DFT results

r2SCAN meta-GGA predicts that MgAl2GeO6 (space group R3, No. 146) (constrained to the MgAl2SnO6 lattice) has an ε(0) of 13.
DFT (PBEsol) predicts that Nb3Ru4Cu (space group I4/mmm) has a minimum optical phonon frequency ω_min at the Γ point (imaginary modes negative) of 81.03 cm⁻¹, a 300 K lattice-scattering resistivity in the basal plane of 34.89 micro-ohm cm, a c-axis electron-phonon resistivity at room temperature of 33.25 micro-ohm cm, an electron-phonon coupling constant λ of 0.627 and an electron mean free path λ (300 K) of 13.53 nm.
HSE06 hybrid DFT gives Ti2NbV3N6 (space group R3, No. 146) a DOS within ~0.4 eV of E_F of 0.373 states/eV per atom.
DFT (PBEsol) gives Cu2P (space group Fm-3m, No. 225) a B_0 of 139 GPa.
MACE-MPA-0 (machine-learned potential) gives Hg8S6TeSe (space group Pm) a minimum optical phonon frequency ω_min at the Γ point (imaginary modes negative) of 19.89 cm⁻¹.
vdW-DF-cx predicts that Na2Ag2Cl3Br (space group P4/mmm) has an aggregate compressional wave velocity V_P of 3.585 km s⁻¹, a v_t (polycrystal) of 1.625 km s⁻¹ and an elastic Debye temperature θ_D of 194.4 K.
HSE06 hybrid DFT predicts that NaBiHf2O6 (space group Imm2, No. 44) (-2% [001] uniaxial strain) has a calculated E_g^dir of 4.430 eV, a strain energy of 2.933 meV atom⁻¹ and a uniaxial stress (+ tensile, − compressive) of -3.504 GPa.
PET-OMat-S (machine-learned potential) gives MgZn3S2Te2 (space group C2) (+1.6% uniaxial strain along [100], other dimensions held) a strain energy of 1.545 meV atom⁻¹ and a uniaxial stress (+ tensile, − compressive) of 1.206 GPa.